r2SCAN+rVV10 gives the reaction Ga(C2H5)3(g) + H* → Ga(C2H5)2* + C2H6(g) (exchange with a surface group; the molecule's C atom bonds to the surface group's H atom, and the rest of the molecule stays on the surface) at a surface N atom on InN(000-1) surface with hydrogen adatoms (three-quarters of the surface atoms H-terminated, A = 1.30 nm² per cell) a d(C–H) at the TS (bond formed) of 1.34 Å, a transition-state interatomic distance of the Ga–C bond broken in the reaction of 2.43 Å, a transition-state interatomic distance of the N–H bond broken in the reaction of 1.41 Å and a lower limit of the transition-state imaginary frequency of 1290 cm-1.
r2SCAN+rVV10 predicts that the reaction CH3* + H* → CH4(g) (recombinative desorption) at two top atoms that face each other across a trough (Ga-CH3 and N-H) on otherwise clean GaN(10-10) (1.32 nm² cell) has a d(C–H) at the TS (bond formed) of 1.35 Å, a transition-state interatomic distance of the Ga–C bond broken in the reaction of 2.22 Å, a transition-state interatomic distance of the N–H bond broken in the reaction of 1.41 Å and a lower limit of the transition-state imaginary frequency of 1300 cm-1.